[r²SCAN] Rh₃Ir intermetallic (P4/mmm, no. 123): average QTAIM charge of Rh = 0.03 e, average QTAIM charge of Ir = -0.09 e
[r²SCAN+rVV10] C₁₂H₁₆Cl₅N₂Sb (P1̄, no. 2): average QTAIM charge of N = -1.37 e, average QTAIM charge of H = 0.16 e, average QTAIM charge of Sb = 1.69 e, average QTAIM charge of C = 0.16 e, average QTAIM charge of Cl = -0.67 e